formula	symmetry	theory	remark	formation energy per atom [eV atom⁻¹]
Ga₂In₂SSe₃	P3m1	LDA	doubtful: it includes the strain energy of another functional's geometry	-0.5